First-principles data

## Zr4FeCoP2 (Pm)
r2SCAN meta-GGA results
P 3p electron count per atom (filled states): 3.8
P 3p-band center vs. E_F (occupied states): -4.27 eV

## K2Mg(H2P2O7)2·2H2O (#2)
r2SCAN meta-GGA results
shear modulus G: 13.7 GPa
modulus of elasticity in tension: 34.6 GPa
Poisson's ratio (μ): 0.26
crystallographic density D_x: 2.28 g/cm^3
hydrostatic bulk modulus: 22.8 GPa
universal anisotropy index A^U: 1.8
expt.: KMg0.5(H2P2O7)(H2O) (alloy, triclinic, P-1): density 2.257 g/cm³ (X-ray density)

## Ba2UCmO6 (Fm-3m)
r2SCAN+U results
calculated VBM–CBM gap: 2.76 eV

## ZnPt6Rh2 (#136)
r2SCAN meta-GGA results
closest Rh–Pt contact distance: 2.70 Å
closest Pt–Zn contact distance: 2.71 Å

## Ca2Pd5Zn12 (R-3m)
r2SCAN meta-GGA results
ρλ along the worst axis: 17.8 ×10⁻¹⁶ Ω m²

## L12 Cu3Au (Pm-3m)
r2SCAN meta-GGA results
Fermi-level DOS projected onto Cu 3d orbitals (per eV per Cu atom): 0.088
Fermi-level DOS projected onto Au 5d orbitals (per eV per Au atom): 0.081

## VInZnF6 (#5)
r2SCAN+U shifted to the HSE06 gap results
lowest photon energy with direct absorption coefficient α_dir ≥ 1 μm⁻¹: 3.30 eV
calculated absorption edge offset above E_g: 0.07 eV
lowest photon energy with direct absorption coefficient α_dir ≥ 10 μm⁻¹: 5.89 eV
α at 589 nm (direct transitions only): 0.00 per μm
ideal solar conversion efficiency of a 0.5 micron thick PV cell without phonon-assisted absorption: 1.6 %

## MgRh14Ir (P4/mmm)
r2SCAN meta-GGA results
density of states at the Fermi level: 1.06 per eV per atom

## BaCuSb (P63/mmc)
r2SCAN+rVV10 results
solar absorptance of an opaque sample: 59 %
fraction of daylight transmitted by a 10-nm-thick film: 28 %
width of the hyperbolic frequency range: 0.00 eV
mean imaginary dielectric constant ε₂ due to interband transitions at wavelengths of 800 to 2500 nm: 1.5

## U2YTl3Te6 (#12)
r2SCAN+rVV10 results
mean net atomic charge of Tl from Bader analysis: 0.49 e
mean net atomic charge of Y from Bader analysis: 1.84 e
mean net atomic charge of U from Bader analysis: 1.68 e
mean net atomic charge of Te from Bader analysis: -1.11 e

## YCuAsO (P4/nmm)
r2SCAN meta-GGA results
unscreened intraband plasma energy: 3.59 eV
minimum unscreened ħω_p over polarizations: 1.48 eV
lowest volume plasmon energy E_p: 1.78 eV
width of the transparent region above the plasmon frequency: 0.42 eV
solar absorptance of an opaque sample: 57 %
fraction of daylight transmitted by a 10-nm-thick film: 71 %

## SrTe2 (#62)
r2SCAN+rVV10 results
average Bader volume per Sr atom: 19.8 Å3
average Bader volume per Te atom: 39.5 Å3